Simulation summary

According to HISS, carbon substituting for oxygen near the interface of amorphous SiO₂ on amorphous InGaZnO₄ (1.2 Å from interface 1 on the amorphous SiO₂ side) (remark: one site in one model; one charge is only metastable; the same calculation in HSE06 missed its lab check) has a (-1/-2) charge transition level above the a-InGaZnO₄ VBM of 4.71 eV.
At the r²SCAN level, an In atom (neighbours O at 2.04, 2.06, 2.09, 2.17 and 2.54 Å; nearest metal Ga at 3.10 Å; 2.18 Å from the defect) at an O vacancy (charge +2; the missing O was bonded to 4 In; nearest metals In at 2.1 Å, In at 2.2 Å, In at 2.4 Å, In at 2.7 Å and In at 3.2 Å) in indium gallium oxide (amorphous, 2 In per 1 Ga) (remark: not checked against measurements; a learned potential made the glass; without the cell's charged background, about 0.2 eV higher per unit of positive charge; with the core hole its sign may differ) shows an initial-state In 1s core-level shift (CLS) from the mean In binding energy in the defect-free film of 0.42 eV and an In 1s BE shift (initial state only, same atom, defective minus pristine) of 0.51 eV.